DFT results

## trigonal Ga4AlBAs6 [No. 156], -1% equibiaxial strain in (11-20)
SevenNet-0 (machine-learned potential) results
energy relative to the unstrained cell: 1.567 meV/atom
mean in-plane stress, positive in tension: -1.170 GPa

## Co3Al4 [I4/mmm], +0.75% biaxial strain in the (001) plane
rVV10 results
energy relative to the unstrained cell: 0.830 meV/atom
mean in-plane stress, positive in tension: 1.357 GPa